First-principles data

crystal & symmetry & system & theory & remark & defect formation energy [eV] \\
\hline
C1 V3 & Pmmn, No. 59 & neutral carbon monovacancy, 32-site supercell, μ_C at the C-rich limit & HSE06 hybrid DFT & doubtful: it includes the strain energy of another functional's geometry & 2.52 \\
Pt13 Rh3 & Amm2, No. 38 & neutral rhodium monovacancy (next to 11 Pt and 1 Rh), 32-site supercell, μ_Rh at the Rh-rich limit & r2SCAN meta-GGA & - & 0.73 \\